Calculated properties

Within DFT-PBE, orthorhombic CrN (space group Pmmn) is found to have a shear modulus of 153 GPa and a Young's modulus of 381 GPa. When CrN (B1-NaCl, Fm-3m) is measured, the Young's modulus is 400 GPa.
rhombohedral Zr2RhLiS6 (space group R-3, #148) was studied in DFT (r2SCAN), where its magnetic moment equals 0.00 μB/atom.
Within hybrid DFT (HSE06), Rb2TeO4 (space group I4/mmm) is found to have a calculated band gap of 3.00 eV.
Within hybrid DFT (HSE06), rhombohedral Sr2GeWO6 (space group R3, #146) is found to have a calculated band gap of 2.74 eV.
tetragonal CuBa2NaO4 (space group P4/mmm, #123) was studied in DFT (r2SCAN), where its calculated band gap equals 0.90 eV.
Within r2SCAN+rVV10, rocksalt RbBr (space group Fm-3m, #225) is found to have a density of 3.42 g/cm³, an energy above competing phases of -312 meV/atom and a cohesive energy of 3.14 eV/atom. In experiments on RbBr (Fm-3m), the density is 3.35 g/cm³ (cubic, 298 K) and the cohesive energy is 139.3 kcal/mol.
Within r2SCAN+rVV10, rhombohedral CrKSe2 (space group R-3m, #166) is found to have a volume of 23.1 Å³/atom.
Within DFT (r2SCAN), tetragonal NeVOF2 (space group P4mm, #99) is found to have a volume of 11.4 Å³/atom.
Within DFT (r2SCAN), cubic HgCa2Si (space group Fm-3m, #225) is found to have a magnetic moment of 0.00 μB/atom.
Within PBE0, monoclinic Lu2BaF8 (space group C2/m, #12) is found to have a calculated least direct gap of 10.30 eV, a density of 7.04 g/cm³ and an energy above competing phases of -15 meV/atom.
Within DFT (r2SCAN), orthorhombic In4PtEu (space group Cmcm, #63) is found to have a largest atomic moment of 6.84 μB, a magnetisation of 0.00 T, a size of the spin polarisation at Fermi level of 0.0 % and a lead of parallel spins over the best other order of -10 meV per magnetic atom.
monoclinic (C4H8O2)(Br2) (space group C2/m, #12) was studied in DFT (r2SCAN), where its formation energy equals -0.30 eV/atom.
Within r2SCAN linear response, tetragonal PdCoCs2F6 (space group I4/mmm, #139) (transition: Curie) is found to have a Curie-Weiss temperature by linear response of -534 K, a magnon bandwidth by linear response of 183 meV and a spin-wave stiffness by linear response of 2025 meV Å².
tetragonal OsRu2CoTa4 (space group I4/mmm, #139) was studied in DFT (r2SCAN), where its magnetic moment equals 0.37 μB/atom.
orthorhombic SnHg2Se4 (space group Pmn21, #31) (temperature: 300) was studied in Boltzmann equation in PET-MAD, on a structure that the potential relaxed and DFT didn't, where its mean lattice thermal conductivity at 300 K by the Boltzmann equation in a learned potential equals 0.61 W/(m K), its mean lattice thermal conductivity with one isotope of each element at 300 K by the Boltzmann equation in a learned potential equals 0.62 W/(m K), its mean width of the phonons, as a share of their frequency, at 300 K by the Boltzmann equation in a learned potential equals 5.2 %, its share of the lattice thermal conductivity that is tunnelling between modes at 300 K by the Boltzmann equation in a learned potential equals 12 %, its share of the heat-carrying phonons' scattering that is by four-phonon collisions at 300 K by the Boltzmann equation in a learned potential equals 18 % and its free path beyond which half of the heat is carried at 300 K by the Boltzmann equation in a learned potential equals 39.0 nm.
Within r2SCAN+rVV10, rhombohedral SnTlF3 (space group R-3, #148) is found to have a formation energy of -2.24 eV/atom.
orthorhombic FeLiO2 (space group Pnnm, #58) was studied in a study of an altermagnet's splitting in HSE06 (with r2SCAN+U's k-mesh correction), where its mean altermagnetic splitting in HSE06 equals 0.159 eV.
Mn2VOF5 (space group Pmn21) was studied in r2SCAN+U, where its formation energy equals -2.87 eV/atom.
CdGa2S4 (space group P-42c) was studied in DFT (r2SCAN), where its magnetic moment equals 0.00 μB/atom.
Within DFT (r2SCAN), LaBe2B2 (space group I4/mmm) is found to have a formation energy of -0.05 eV/atom.
Within r2SCAN+rVV10, tetragonal Ag2TlCsSe2 (space group P4mm, #99) is found to have a magnetic moment of 0.00 μB/atom.
trigonal PbAg2S2 (space group P-3m1, #164) was studied in hybrid DFT (HSE06), where its magnetic moment equals 0.00 μB/atom.
Within DFT (r2SCAN), Mn2IrGe (space group I4/mmm) is found to have a density of 10.99 g/cm³, a cohesive energy of 4.65 eV/atom and a states at Fermi level of 0.391 per eV per atom.
monoclinic Sc2BiSe3I3 (space group P21/m, #11) was studied in r2SCAN+D4, where its formation energy equals -1.30 eV/atom.
tetragonal LaSeF was studied in DFT (r2SCAN), where its electronic permittivity by r2SCAN equals 5.85.
Within DFT (r2SCAN), cubic Ca4N3 (space group Fd-3m, #227) is found to have a density of 2.60 g/cm³, an energy above competing phases of 139 meV/atom, a cohesive energy of 4.03 eV/atom and a states at Fermi level of 0.80 per eV per atom.
Within DFT-PBE, C15 Fe2Lu (space group Fd-3m, #227) is found to have a density of 10.46 g/cm³, an energy above competing phases of -50 meV/atom, a cohesive energy of 4.82 eV/atom and a states at Fermi level of 0.96 per eV per atom.
Within PBE force theorem, Monte Carlo, tetragonal ZnFe7C (space group I-4m2, #119) (transition: Curie) is found to have a Curie temperature by the force theorem of 1144 K.
Within hybrid DFT (HSE06), tetragonal Au2PbF8 (space group P422, #89) is found to have a magnetic moment of 0.00 μB/atom.
Within DFT (r2SCAN), Hf4Ni3Au (space group Amm2) is found to have a density of 13.27 g/cm³, an energy above competing phases of 26 meV/atom, a cohesive energy of 5.85 eV/atom and a states at Fermi level of 0.52 per eV per atom.
Within DFT (r2SCAN), tetragonal Pd2TmGe2 (space group I4/mmm, #139) is found to have a formation energy of -0.79 eV/atom.
Within DFT (r2SCAN), cubic Ni3LaN (space group Pm-3m, #221) is found to have a density of 8.31 g/cm³, a cohesive energy of 4.64 eV/atom and a states at Fermi level of 0.227 per eV per atom.